DFT results

InGaZnO₄ in a low-density amorphous state at 5.24 g/cm³, O atom (neighbours Ga at 1.89 Å (which has 4 O), Ga at 1.91 Å (5 O), Zn at 2.04 Å (4 O), In at 2.42 Å (5 O)), quenched structure 2, no defects, broadening of 1 eV, energy axis shifted so the ZnO peak matches experiment by r²SCAN with half a core hole (remark: not checked against measurements; a learned potential made the glass) -> oxygen K-edge photoabsorption cross section at peak 1 of 3 1.31 Mb, X-ray absorption cross-section σ at the 2nd of 3 O K-edge peaks 1.27 Mb, O K-edge XAS peak height (absolute cross section, 3rd of 3 peaks) 0.69 Mb